Computed values

reaction Mo((CH3)3CN)2(N(CH3)2)2* → Mo((CH3)3CN)(N(CH3)2)2* + (CH3)3CN* on Mo(111) / optB88-vdW//rev-vdW-DF2 (remark: the same calculation in rev-vdW-DF2 missed its lab check) / activation barrier from the adsorbed reactant 0.09 eV / energy of the transition state relative to the gas-phase reactant -4.60 eV
dissociation of adsorbed AlH(CH3)2Cl into adsorbed AlH(CH3)2 and Cl on the Al/Ni-terminated NiAl(110) surface / r²SCAN+rVV10//rev-vdW-DF2 (remark: the same calculation in rev-vdW-DF2 missed its lab check) / activation barrier from the adsorbed reactant 0.32 eV
reaction Al(acac)I* → AlI* + acac* on Al-terminated θ-CuAl2(001), acac: acetylacetonate / RPBE//rev-vdW-DF2 (remark: the surface itself rearranges) / activation barrier from the adsorbed reactant 1.05 eV
the reaction CH2CHC* → CHCHC* + H* on Ru(10-15) / r²SCAN+rVV10//rev-vdW-DF2 (remark: the same calculation in rev-vdW-DF2 missed its lab check) / activation barrier from the adsorbed reactant 0.35 eV
elementary step AlBr* → Al* + Br* on the Al-terminated (110) surface of Al3Ta / rev-vdW-DF2 (remark: this method missed its lab check; the surface itself rearranges; the saddle is mainly another motion than the bond's breaking) / activation barrier from the adsorbed reactant 0.14 eV
cleavage of fluorine from surface-bound MoF3, with MoF2 and F both staying adsorbed, on Mo3Si(110) terminated by silicon / r²SCAN+rVV10//rev-vdW-DF2 (remark: the same calculation in rev-vdW-DF2 missed its lab check; further bonds break past the saddle) / activation barrier from the adsorbed reactant 0.09 eV
scission of SiH2I* into SiH2* and I* on the (011) face of PtSi terminated by Si (axes b < a < c) / rev-vdW-DF2 (remark: this method missed its lab check) / activation barrier from the adsorbed reactant 0.21 eV
reaction EtCpH* → (EtCp)* + H* on Al/Ir-terminated IrAl(110), EtCpH: 1-ethylcyclopentadiene / optB88-vdW//rev-vdW-DF2 (remark: the same calculation in rev-vdW-DF2 missed its lab check) / activation barrier from the adsorbed reactant 1.07 eV / energy of the transition state relative to the gas-phase reactant -0.83 eV